We ran DFT-r2SCAN on a free-standing 3.12 nm thick (001) film of WSi2 (space group I4/mmm) (24 atomic layers, both faces Si-terminated and cut 1.29 Å above the next W layer) and found that its N(EF) is 0.113 states/(eV atom).
When a substrate-free layer, 0.66 nm thick, parallel to the (001) plane of Al3Hf (space group No. 139) (D0₂₂ phase, N = 3 layers, double-sided Al termination) is calculated with PBEsol + non-self-consistent spin-orbit coupling on rescaled r²SCAN geometries, the N(EF) is 0.523 states/(eV atom).
We ran DFT-r2SCAN on a free-standing 1.19 nm thick (111) film of Ag (space group Fm-3m) (5 atomic layers, with 6.9 Cl atoms/nm² adsorbed in an ordered layer on the top face) and found that its N(EF) per atom of the conductor is 0.382 states/(eV atom).
When a random distribution of Mg on the Ti sublattice of TiSi2 (space group No. 70) (defect-to-lattice-site ratio 11.9:100, corresponding to 36% of the titanium positions) is calculated with DFT-PBEsol, the N(EF) is 0.41 states/(eV atom).